Computed values

We ran DD-PBE0 on HSE06 geometries on a single vacancy paired with a single vacancy (VGe–VGe) in Ge (at the measured lattice, charge -2, spin 1, about C2h symmetry, nucleus: Ge with 4 Ge at 2.45 to 2.51 Å, 4.0 Å from the atom with the most spin, mean of 4 alike) (remark: the ground state is unsure; probably depends on the cell's size; the isotropic part lacks core polarization) and found that its isotropic ⁷³Ge hyperfine coupling a is -4.95 MHz and its axial ⁷³Ge hyperfine coupling b (A∥ = a + 2b) is -0.60 MHz.
When a vacancy on the Si sublattice paired with a vacancy on the Ge sublattice (VSi–VGe) in zincblende Si$_{0.5}$Ge$_{0.5}$ (space group F-43m) (an ordered alloy, charge +1, spin 1/2, about Cs symmetry, nucleus: Ge with 3 Si at 2.38 to 2.40 Å, 6.11 Å from the atom with the most spin) is calculated with r2SCAN on HSE06 geometries (remark: the isotropic part lacks core polarization), the isotropic ⁷³Ge hyperfine coupling a is -65.2 MHz and the axial ⁷³Ge hyperfine coupling b (A∥ = a + 2b) is -12.7 MHz.
When a vacancy on the Ge sublattice (VGe) in rutile GeO$_{2}$ (space group P4$_{2}$/mnm) (charge -3, spin 1/2, about C1 symmetry, nucleus: Ge with 6 O at 1.86 to 1.92 Å, 1.92 Å from the atom with the most spin) is calculated with r2SCAN on HSE06 geometries (remark: the isotropic part lacks core polarization), the isotropic ⁷³Ge hyperfine coupling a is 10.8 MHz and the axial ⁷³Ge hyperfine coupling b (A∥ = a + 2b) is 0.29 MHz.